Calculated properties

Calculations on Zr replacing Al next to H at an interstitial site in wurtzite AlN (charge -1, spin 1/2, about Cs symmetry, nucleus: Al with 4 N at 1.85 to 1.91 Å, 3.06 Å from the atom with the most spin) with r2SCAN on HSE06 geometries (remark: the isotropic part lacks core polarization) yield an a_iso(²⁷Al) of 29.5 MHz and a ²⁷Al dipolar hyperfine coupling b (A_∥ = a_iso + 2b) of 0.52 MHz.